Calculated properties

Within PET-OMAD-S (machine-learned potential), CsRbAlGaS4 in C2 is found to have a G_VRH of 7.71 GPa, a Hill-averaged Young's modulus of 19.82 GPa, a maximum phonon frequency at Γ (simulation cell) of 465.9 cm^-1, a mixing enthalpy with respect to C2 CsRbAl2S4 and C2 CsRbGa2S4 of -0.586 meV atom⁻¹, an isotropic Poisson ratio (VRH) of 0.285 and a longitudinal sound speed in the polycrystalline material of 2.847 km/s. Within PBEsol, MgPb4Se3S2 in #71 is found to have a G_VRH of 25.26 GPa, a Hill-averaged Young's modulus of 65.99 GPa, a maximum phonon frequency at Γ (simulation cell) of 211.3 cm^-1, an isotropic Poisson ratio (VRH) of 0.306, a longitudinal sound speed in the polycrystalline material of 3.485 km/s and a polycrystalline shear wave velocity of 1.842 km/s. Na3TaSe4 in #121 was studied in HSE06, where its G_VRH equals 5.28 GPa, its Hill-averaged Young's modulus equals 14.56 GPa, its elastic stiffness coefficient c11 equals 27.63 GPa, its elastic stiffness coefficient c12 equals 16.34 GPa, its elastic stiffness coefficient c13 equals 17.04 GPa and its elastic stiffness coefficient c33 equals 24.92 GPa. Tl2SrPb2Se4 in #12 was studied in SevenNet-l3i5 (machine-learned potential) (remark: doubtful: it relaxed to a cell whose proportions differ from the given one's by over 8%), where its G_VRH equals 6.00 GPa, its Hill-averaged Young's modulus equals 16.26 GPa, its isotropic Poisson ratio (VRH) equals 0.354, its longitudinal sound speed in the polycrystalline material equals 2.006 km/s, its polycrystalline shear wave velocity equals 0.953 km/s and its Debye temperature derived from elastic moduli equals 98.29 K. Zn2SnGeAs4 in #82 was studied in PBEsol, where its G_VRH equals 35.35 GPa, its Hill-averaged Young's modulus equals 89.58 GPa, its elastic stiffness coefficient c11 equals 95.55 GPa, its elastic stiffness coefficient c12 equals 48.23 GPa, its elastic stiffness coefficient c13 equals 48.28 GPa and its elastic stiffness coefficient c33 equals 96.46 GPa. Within rVV10, Nb2AgCl12 in #2 is found to have a G_VRH of 9.52 GPa, a Hill-averaged Young's modulus of 24.50 GPa, a maximum phonon frequency at Γ (simulation cell) of 388.7 cm^-1 and an isotropic Poisson ratio (VRH) of 0.286. Within MACE-MPA-0 (machine-learned potential), LaZrN2 in #166 is found to have a G_VRH of 113.8 GPa, a Hill-averaged Young's modulus of 283.6 GPa, an elastic stiffness coefficient c11 of 327.7 GPa, an elastic stiffness coefficient c12 of 86.64 GPa, an elastic stiffness coefficient c13 of 124.0 GPa and an elastic stiffness coefficient c33 of 356.4 GPa. RbNa2Sc3S6 in #8 was studied in PBEsol, where its G_VRH equals 27.06 GPa, its Hill-averaged Young's modulus equals 69.22 GPa, its isotropic Poisson ratio (VRH) equals 0.279, its longitudinal sound speed in the polycrystalline material equals 5.465 km/s and its polycrystalline shear wave velocity equals 3.026 km/s. Within PBEsol, MgCd2S3 in Immm is found to have a G_VRH of 41.53 GPa, a Hill-averaged Young's modulus of 106.7 GPa, an isotropic Poisson ratio (VRH) of 0.285, a longitudinal sound speed in the polycrystalline material of 5.243 km/s and a polycrystalline shear wave velocity of 2.877 km/s. Within SOGGA, CaTa2O6 in #123 is found to have a G_VRH of 96.16 GPa, a Hill-averaged Young's modulus of 250.8 GPa, an elastic stiffness coefficient c11 of 453.2 GPa, an elastic stiffness coefficient c12 of 57.79 GPa and an elastic stiffness coefficient c13 of 107.0 GPa. BeZnPb2P2As2 in #1 was studied in PET-OMat-S (machine-learned potential), where its G_VRH equals 31.13 GPa, its Hill-averaged Young's modulus equals 78.65 GPa, its isotropic Poisson ratio (VRH) equals 0.263, its longitudinal sound speed in the polycrystalline material equals 4.016 km/s, its polycrystalline shear wave velocity equals 2.276 km/s and its Debye temperature derived from elastic moduli equals 260.5 K. Within MACE-MPA-0 (machine-learned potential), Mg2Zr2Cd in I4/mmm is found to have a G_VRH of 28.30 GPa, a Hill-averaged Young's modulus of 73.64 GPa, an elastic stiffness coefficient c11 of 97.15 GPa, an elastic stiffness coefficient c12 of 43.60 GPa, an elastic stiffness coefficient c13 of 53.53 GPa and an elastic stiffness coefficient c33 of 66.70 GPa. Within PBEsol, CdHgC4N4Se3S in #1 is found to have a G_VRH of 2.63 GPa, a Hill-averaged Young's modulus of 6.75 GPa, a maximum phonon frequency at Γ (simulation cell) of 2156 cm^-1, a mixing enthalpy with respect to I-4 CdHgC4N4Se4 and I-4 CdHgC4N4S4 of -0.090 meV atom⁻¹, an isotropic Poisson ratio (VRH) of 0.282 and a longitudinal sound speed in the polycrystalline material of 1.566 km/s. Within PET-OMAD-S (machine-learned potential), Hf2AuB2 in #65 is found to have a G_VRH of 97.21 GPa, a Hill-averaged Young's modulus of 245.3 GPa, an isotropic Poisson ratio (VRH) of 0.262, a longitudinal sound speed in the polycrystalline material of 4.614 km/s, a polycrystalline shear wave velocity of 2.620 km/s and a Debye temperature derived from elastic moduli of 364.2 K. Within MACE-MPA-0 (machine-learned potential), HfPdZn4 in P6/mmm is found to have a G_VRH of 46.14 GPa, a Hill-averaged Young's modulus of 121.6 GPa, an elastic stiffness coefficient c11 of 203.5 GPa, an elastic stiffness coefficient c12 of 75.81 GPa, an elastic stiffness coefficient c13 of 74.42 GPa and an elastic stiffness coefficient c33 of 151.5 GPa. Zn2AlGaP2O2 in #7 was studied in MACE-MPA-0 (machine-learned potential), where its G_VRH equals 35.94 GPa, its Hill-averaged Young's modulus equals 96.02 GPa, its maximum phonon frequency at Γ (simulation cell) equals 592.0 cm^-1, its mixing enthalpy with respect to Pca21 ZnGaPO and Pca21 ZnAlPO equals 1.653 meV atom⁻¹, its isotropic Poisson ratio (VRH) equals 0.336 and its longitudinal sound speed in the polycrystalline material equals 5.872 km/s. Within MACE-MPA-0 (machine-learned potential), LaInGe2 in #164 is found to have a G_VRH of 19.12 GPa, a Hill-averaged Young's modulus of 51.68 GPa, an elastic stiffness coefficient c11 of 86.80 GPa, an elastic stiffness coefficient c12 of 53.14 GPa, an elastic stiffness coefficient c13 of 38.76 GPa and an elastic stiffness coefficient c33 of 88.21 GPa. Within MACE-MPA-0 (machine-learned potential), Sc2PdAg in #123 is found to have a G_VRH of 28.95 GPa, a Hill-averaged Young's modulus of 77.37 GPa, an elastic stiffness coefficient c11 of 106.5 GPa, an elastic stiffness coefficient c12 of 65.40 GPa, an elastic stiffness coefficient c13 of 64.80 GPa and an elastic stiffness coefficient c33 of 107.1 GPa. CsNaSe in P-6m2 was studied in PET-OMAD-S (machine-learned potential), where its G_VRH equals 10.32 GPa, its Hill-averaged Young's modulus equals 25.98 GPa, its elastic stiffness coefficient c11 equals 43.30 GPa, its elastic stiffness coefficient c12 equals 25.29 GPa, its elastic stiffness coefficient c13 equals -2.32 GPa and its elastic stiffness coefficient c33 equals 39.79 GPa. Si5C4Ge in #82 was studied in PET-MAD-S 1.6 (machine-learned potential), where its G_VRH equals 144.1 GPa, its Hill-averaged Young's modulus equals 340.4 GPa, its elastic stiffness coefficient c11 equals 337.6 GPa, its elastic stiffness coefficient c12 equals 83.97 GPa, its elastic stiffness coefficient c13 equals 111.7 GPa and its elastic stiffness coefficient c33 equals 313.8 GPa. Within r²SCAN, Ba2AgO2F in #166 is found to have a G_VRH of 13.15 GPa, a Hill-averaged Young's modulus of 36.34 GPa, an elastic stiffness coefficient c11 of 80.37 GPa, an elastic stiffness coefficient c12 of 51.15 GPa and an elastic stiffness coefficient c13 of 40.35 GPa. Within PBEsol, Ruddlesden–Popper Cs3Cd2Cl7 is found to have a G_VRH of 9.96 GPa, a Hill-averaged Young's modulus of 26.32 GPa, an elastic stiffness coefficient c11 of 47.63 GPa, an elastic stiffness coefficient c12 of 12.70 GPa and an elastic stiffness coefficient c13 of 14.51 GPa. AgSbS in #31 was studied in PET-OMat-S (machine-learned potential), where its G_VRH equals 10.73 GPa, its Hill-averaged Young's modulus equals 30.26 GPa, its isotropic Poisson ratio (VRH) equals 0.410, its longitudinal sound speed in the polycrystalline material equals 3.390 km/s, its polycrystalline shear wave velocity equals 1.326 km/s and its Debye temperature derived from elastic moduli equals 155.8 K. Within MACE-MPA-0 (machine-learned potential), ZrIrRhIn in #119 is found to have a G_VRH of 73.89 GPa, a Hill-averaged Young's modulus of 195.8 GPa, an elastic stiffness coefficient c11 of 261.5 GPa, an elastic stiffness coefficient c12 of 116.1 GPa, an elastic stiffness coefficient c13 of 168.8 GPa and an elastic stiffness coefficient c33 of 255.8 GPa.